crystal & functional & remark & result \\
\hline
α-Ti3SiC2 (0001)/orthorhombic Ca2Si (001) interface & r2SCAN+rVV10 & this method failed a lab check: work of separation & interfacial work of separation 1.87 J/m^2 \\
Rh (111) on LaOBr (001) & r2SCAN+rVV10 & this method failed a lab check: a work of adhesion's change between two substrates & interfacial work of separation 0.590 J/m^2; effective work of adhesion min(W_sep, 2γ_metal) 0.585 J/m^2; contact angle 141 deg \\
cubic BeS (110)/hexagonal MoSe2 (0001) interface, fit 2 & r2SCAN+rVV10 & - & interfacial work of separation 0.245 J/m^2; shortest interfacial contact distance 3.44 angstrom; interfacial dipole energy -0.0377 eV \\
cubic SrN2O6 (110)/monoclinic ZrSe3 (001) interface & r2SCAN+rVV10 & - & interfacial work of separation 0.223 J/m^2; shortest interfacial contact distance 3.18 angstrom; interfacial dipole energy 0.501 eV \\
hexagonal MoSe2 (0001)/orthorhombic SrCO3 (100) interface, fit 2 & r2SCAN+rVV10 & - & interfacial work of separation 0.292 J/m^2; shortest interfacial contact distance 2.91 angstrom; interfacial dipole energy 0.0439 eV \\
orthorhombic RuP2 (101)/cubic CsCl (100) interface & r2SCAN+rVV10 & - & interfacial work of separation 0.606 J/m^2; shortest interfacial contact distance 2.52 angstrom; interfacial dipole energy 0.400 eV \\
B2 TbZn (110)/monoclinic CuAl (11-2) interface & r2SCAN+rVV10 & - & interfacial work of separation 2.71 J/m^2; shortest interfacial contact distance 2.49 angstrom; contact potential difference V_CPD -0.731 eV \\
tetragonal CuGaSe2 (110)/cubic La2Hf2O7 (110) interface & r2SCAN+rVV10 & - & interfacial work of separation 0.698 J/m^2; shortest interfacial contact distance 1.86 angstrom; interfacial dipole energy 1.49 eV \\
SiO2 (101) [P41212]/corundum-type Cr2O3 (0001) interface & r2SCAN+rVV10 & - & interfacial work of separation 1.81 J/m^2; shortest interfacial contact distance 1.61 angstrom; interfacial dipole energy 3.31 eV \\
L12-ordered CuAu3 (110)/orthorhombic CaAg (001) interface & r2SCAN+rVV10 & - & interfacial work of separation 2.67 J/m^2; shortest interfacial contact distance 2.73 angstrom; contact potential difference V_CPD 1.93 eV \\
Fm-3m Al(111) on Pm-3m LiTl(110), fit 3 & r2SCAN+rVV10 & - & interfacial work of separation 1.31 J/m^2; shortest interfacial contact distance 2.78 angstrom; contact potential difference V_CPD 0.457 eV \\
face-centered cubic Au (111)/rhombohedral RbLuO2 (10-14) interface, fit 2 & r2SCAN+rVV10 & this method failed a lab check: work of separation & interfacial work of separation 0.764 J/m^2 \\
monoclinic As2Te3 (001)/PuBr3-type DyCl3 (001) interface & r2SCAN+rVV10 & - & interfacial work of separation 0.177 J/m^2; shortest interfacial contact distance 3.34 angstrom; interfacial dipole energy 0.0584 eV \\
cubic Lu2Ti2O7 (100)/cubic In2O3 (100) interface & r2SCAN+rVV10 & - & interfacial work of separation 1.37 J/m^2; shortest interfacial contact distance 2.05 angstrom; interfacial dipole energy -0.309 eV \\
face-centered cubic Pt (100)/trigonal Sm2O2Se (01-11) interface & r2SCAN+rVV10 & this method failed a lab check: work of separation & interfacial work of separation 1.78 J/m^2 \\
face-centered cubic Au (111)/polar orthorhombic ZrO2 (110) interface, fit 2 & r2SCAN+rVV10 & this method failed a lab check: work of separation & interfacial work of separation 1.06 J/m^2 \\
M'-type GdTaO4 (001)/kesterite-type Cu2ZnSnS4 (100) interface, fit 2 & r2SCAN+rVV10 & - & interfacial work of separation 0.877 J/m^2; shortest interfacial contact distance 2.00 angstrom; interfacial dipole energy 0.361 eV \\
orthorhombic CaH2 (001)/cubic InP (100) interface & r2SCAN+rVV10 & - & interfacial work of separation 1.16 J/m^2; shortest interfacial contact distance 1.95 angstrom; interfacial dipole energy -1.64 eV \\
TiSi2 (111) [Fddd]/tetragonal Pd4Se (110) interface & r2SCAN+rVV10 & - & interfacial work of separation 4.07 J/m^2; shortest interfacial contact distance 2.33 angstrom; contact potential difference V_CPD -0.107 eV \\
rhombohedral RbErS2 (0001)/hexagonal MoTe2 (0001) interface & r2SCAN+rVV10 & - & interfacial work of separation 0.217 J/m^2; shortest interfacial contact distance 3.67 angstrom; interfacial dipole energy -2.17 eV \\
Fd-3m ZrW2(111) on R-3 La4Ti3O12(0001) & r2SCAN+rVV10 & this method failed a lab check: work of separation & interfacial work of separation 2.81 J/m^2 \\
Cmc21 Rb2Se3(010) on Pnma GeSe(001), fit 2 & r2SCAN+rVV10 & - & interfacial work of separation 0.321 J/m^2; shortest interfacial contact distance 2.73 angstrom; interfacial dipole energy -1.50 eV \\
I-42d AgInS2(110) on F-43m CdS(110) & r2SCAN+rVV10 & - & interfacial work of separation 1.08 J/m^2; shortest interfacial contact distance 2.50 angstrom; interfacial dipole energy 0.278 eV \\
cubic LaAlO3 (110)/B3 AlSb (110) interface & r2SCAN+rVV10 & - & interfacial work of separation 1.33 J/m^2; shortest interfacial contact distance 1.76 angstrom; interfacial dipole energy -0.982 eV \\
face-centered cubic Al (110)/β-ZrMo2O8 (001) interface & r2SCAN+rVV10 & this method failed a lab check: work of separation & interfacial work of separation 1.84 J/m^2 \\
tetragonal Sr4P2O (001)/cubic Li2Te (110) interface, fit 2 & r2SCAN+rVV10 & - & interfacial work of separation 0.576 J/m^2; shortest interfacial contact distance 2.48 angstrom; interfacial dipole energy -0.116 eV \\
MAX-phase V2GaC (10-10)/trigonal Ag2F (01-11) interface & r2SCAN+rVV10 & - & interfacial work of separation 1.70 J/m^2; shortest interfacial contact distance 1.89 angstrom; contact potential difference V_CPD -0.325 eV \\
rhombohedral HgIn (01-12)/hexagonal Ru (0001) interface & r2SCAN+rVV10 & - & interfacial work of separation 2.86 J/m^2; shortest interfacial contact distance 2.74 angstrom; contact potential difference V_CPD -1.10 eV \\
orthorhombic CsS (010)/tetragonal MgH2 (101) interface, fit 2 & r2SCAN+rVV10 & - & interfacial work of separation 0.393 J/m^2; shortest interfacial contact distance 2.62 angstrom; interfacial dipole energy -1.23 eV \\
monoclinic Pt3Si (11-1)/hexagonal WC (10-11) interface, fit 4 & r2SCAN+rVV10 & - & interfacial work of separation 4.42 J/m^2; shortest interfacial contact distance 2.09 angstrom; contact potential difference V_CPD 1.06 eV \\
R-3m RbTbS2(0001) on F-43m BAs(111)B & r2SCAN+rVV10 & - & interfacial work of separation 0.519 J/m^2; shortest interfacial contact distance 3.51 angstrom \\
trigonal Ni2In3 (10-10)/orthorhombic CoB (001) interface & r2SCAN+rVV10 & - & interfacial work of separation 3.34 J/m^2; shortest interfacial contact distance 2.03 angstrom; contact potential difference V_CPD -0.972 eV \\